DFT results

H_O in low-density a-InGaZnO4 (4.75 g/cm³), mean over sites / HSE06 + transition-state theory with r2SCAN prefactors (remark: a learned potential made the glass; not checked against measurements) / log10 rate constant (s⁻¹) at 100 °C for M–H → M′–H transfer over the lowest barrier, q = +1 -7.2 / log10 rate constant (s⁻¹) at 250 °C for M–H → M′–H transfer over the lowest barrier, q = +1 -1.1 / log10 rate constant (s⁻¹) at 400 °C for M–H → M′–H transfer over the lowest barrier, q = +1 2.2